- zinc-blende GaP [F4̄3m, no. 216], Ge on the P site, charge 0, spin 1/2, about C1 symmetry, nucleus: P with 4 Ga at 2.36 to 2.39 Å, 3.81 Å from the atom with the most spin: DFT-HSE06 (remark: sensitive to the k-mesh; the isotropic part lacks core polarization) isotropic component of the phosphorus-31 hyperfine tensor 30.0 MHz, ³¹P anisotropic hyperfine coupling constant b (A∥ = a + 2b) 20.1 MHz
- zinc-blende InP, P monovacancy adjacent to C on the P site, charge +1, spin 1/2, about Cs symmetry, nucleus: P with 4 In at 2.54 to 2.59 Å, 2.54 Å from the atom with the most spin, mean of 2 alike: PBEsol on HSE06 geometries (remark: this charge is never the stable one; the isotropic part lacks core polarization; in a test radical the isotropic part was over 25% off the all-electron value) isotropic component of the phosphorus-31 hyperfine tensor 17.8 MHz, ³¹P anisotropic hyperfine coupling constant b (A∥ = a + 2b) 8.14 MHz
- 3C-SiC, C monovacancy adjacent to P on the Si site, 3C polytype, charge 0, spin 1/2, about Cs symmetry, nucleus: P with 3 C at 1.86 Å, part of the defect, 3.19 Å from the atom with the most spin: DD-PBE0 on HSE06 geometries (remark: the isotropic part lacks core polarization) isotropic component of the phosphorus-31 hyperfine tensor 17.4 MHz, ³¹P anisotropic hyperfine coupling constant b (A∥ = a + 2b) 3.29 MHz
- diamond-cubic Ge [Fd3̄m, no. 227], substitutional P atom adjacent to a substitutional Bi atom, at the measured lattice, charge +1, spin 1/2, about Cs symmetry, nucleus: P with 3 Ge at 2.37 to 2.38 Å and 1 Bi at 2.76 Å, part of the defect and with the most spin: DFT-HSE06 (remark: this charge is never the stable one; the isotropic part lacks core polarization) isotropic component of the phosphorus-31 hyperfine tensor 494 MHz, ³¹P anisotropic hyperfine coupling constant b (A∥ = a + 2b) 78.8 MHz
- zircon-type HfSiO₄, Hf monovacancy adjacent to P on the Si site, charge 0, spin 1/2, about C1 symmetry, nucleus: P with 4 O at 1.50 to 1.56 Å, part of the defect, 4.4 Å from the atom with the most spin: PBEsol on HSE06 geometries (remark: this charge is never the stable one; the isotropic part lacks core polarization; in a test radical the isotropic part was over 25% off the all-electron value) isotropic component of the phosphorus-31 hyperfine tensor -1.40 MHz, ³¹P anisotropic hyperfine coupling constant b (A∥ = a + 2b) 0.28 MHz